Calculated properties

## trigonal ScCu8Au3 in P3m1, no. 156
r2SCAN meta-GGA results
density of states at the Fermi level with spin-orbit coupling: 0.33 per eV per atom

## orthorhombic Mg5Ag6Au in Immm, no. 71
r2SCAN meta-GGA results
density of states at the Fermi level with spin-orbit coupling: 0.28 per eV per atom